Calculated properties

compound; space group; case; functional; remark; result
C; Fd-3m; Al on C's site next to Be on C's site, charge 0, spin 1/2, about Cs symmetry, nucleus: C with 3 C at 1.51 to 1.58 Å, 1 Be at 1.64 Å and 1 Al at 2.17 Å, 4.11 Å from the atom with the most spin; r²SCAN on HSE06 geometries; in a test radical the isotropic part was over 25% off the all-electron value; "isotropic ¹³C hyperfine coupling constant 10.7 MHz; anisotropic ¹³C HFC A_aniso (A∥ = A_iso + 2A_aniso) 4.76 MHz"
Ge(111), with one H on each top Ge atom; -; etch step (*Ge)GeHCl2 → *GeCl + GeHCl(g) (GeHCl leaving), 1.25 nm² cell; HSE06-D3(BJ)//r²SCAN+rVV10; r2SCAN+rVV10 missed its lab check on desorption; "net energy change of the reaction ending in isolated products 1.88 eV; desorption energy E_des of the volatile product 0.69 eV"
the reactant complex of the gas-phase ligand exchange Ni(CH2CHCH2)Cp + Al(N(CH3)2)3 → Ni(N(CH3)2)Cp + Al(CH2CHCH2)(N(CH3)2)2; -; singlet; PW6B95-D3(BJ)//ωB97X-D3(BJ); not checked against measurements; enthalpy relative to the separated reactants at 298 K -32.4 kJ mol⁻¹
B2H6 on fluorinated anatase-phase TiO2(101) with terminal and bridging F densities of 5.2 and 5.2 nm⁻²; -; coverage 0.86 per nm², intact; r²SCAN+rVV10; -; "smallest interatomic distance between non-bonded adsorbate B and surface F atoms 3.17 Å; largest-magnitude change in B-H bond length on adsorption (signed) 0.002 Å"
reaction Ru(C6H6)(chd)(g) + AlH3(N(CH3)3)(g) → RuAl(s) + C6H6(g) + 3/4 N(CH3)3(g) + 13/4 C2H4(g) + 1/4 HCN(g); -; chd: 1,3-cyclohexadiene; ωB97M-V with measured sublimation enthalpies and rev-vdW-DF2's formation energy of the solid; this method missed its lab check; enthalpy of reaction at 298 K -1.19 eV
SiC; F-43m; brittle cleavage parallel to the (100) crystallographic plane, cut between atomic planes 1.09 Å apart, with Si outermost on one side and C on the other; DFT (r2SCAN); not checked against measurements; "maximum traction under rigid separation 90.3 GPa; opening displacement at peak traction 0.6 Å"
alpha-Al2O3; R-3c; C on Al's site next to Mg on Al's site, charge +1, spin 1/2, about C1 symmetry, nucleus: O with 3 Al at 1.77 to 1.87 Å, 2.61 Å from the atom with the most spin; DD-PBE0 on HSE06 geometries; -; "a_iso(¹⁷O) -8.09 MHz; A_dip(¹⁷O) (A∥ = A_iso + 2A_dip) -5.00 MHz; ¹⁷O CQ 3.84 MHz; net unpaired spin inside the atomic Voronoi polyhedron 0.026 electrons"
a-GaZnO (Ga:Zn = 1:5); -; O atom (neighbours Zn at 1.93 Å (which has 4 O), Zn at 2.01 Å (5 O), Zn at 2.04 Å (4 O), Zn at 2.08 Å (4 O)), defect-free, quenched sample 4, 1 eV broadening, energy scale calibrated to ZnO's measured peak; LAK with a full core hole on r²SCAN geometries; "such values missed their lab check; a learned potential made the glass"; "onset energy of the oxygen K-edge NEXAFS spectrum at the 0.25 Mb level 531.24 eV; center of gravity of the O K-edge absorption from 528 to 548 eV 538.72 eV; energy position of peak 1 of 2 in the O K-edge X-ray absorption near-edge structure 533.8 eV; O K-edge absorption peak energy (2nd of 2 peaks) 540.5 eV"
AlAs; F-43m; in tension along [221], other stresses relaxed; DFT (r2SCAN); -; "d_min(Al–As) at peak stress (neighbor pairs of the unstrained lattice) 2.45 Å; maximum Al–As bond length at peak stress (bonds as defined in the unstrained crystal) 2.84 Å"
reaction Rh(CH2CHCH2)3(g) + Si2Cl6(g) → Rh(CH2CHCH2)2(SiCl3)(g) + SiCl3CH2CHCH2(g); -; -; PBE0-D3(BJ)//ωB97X-D3(BJ); not checked against measurements; enthalpy of reaction at 298 K -100.6 kJ mol⁻¹
bixbyite In2O3; Ia-3; pair made of a Mo substitutional on In and the In vacancy, on the In site with 6 O neighbours at a mean 2.19 Å and the In site with 6 O neighbours at a mean 2.19 Å, net spin 0 μB at charge +2 and 1 μB at charge +1, in a metastable form at charge +1; DFT (r2SCAN); "one charge is never the lowest (negative U); the host also self-traps holes; such values missed their lab check"; free-to-bound emission linewidth at 0 K (hole capture in charge state +1) 0.43 eV
α-cristobalite SiO2(101) with a single-silanol density of 4.9 nm⁻²; -; "band of the Si-O stretch of OH bonded to Si (the lower in wavenumber of 2 such; 2 modes per cell) at the reacting site after the step O-SiMe3* + Sn(NMe2)4 → O-Sn(NMe2)3* + SiMe3(NMe2) (earlier: SiMe3(NMe2) binds at O-H and loses NMe2 as HNMe2), 1.6 nm² cell"; DFT (PBEsol); "not checked against measurements; the product may have lower forms; rough, from few k-points"; integrated IR absorption intensity per cell, summed over both in-plane polarisations 280 km/mol